Computed values

Al-doped wurtzite Zn0.67Mg0.33O with Al on 4.17% of cation sites and charge-compensating vacancies on 2.08% of cation sites, stress-free, one quasi-random Zn29Mg16Al2O48 cell by r2SCAN+rVV10 => mean Born effective charge of O (perpendicular to c) -1.95 e, mean Born effective charge of O (along c) -2.00 e
wurtzite ZnO with Na on 16.7% of the cation sites and Ga on 16.7% of the cation sites, stress-free, one quasi-random Zn32Na8Ga8O48 cell by r2SCAN+rVV10 => mean Born effective charge of O (perpendicular to c) -1.99 e, mean Born effective charge of O (along c) -2.03 e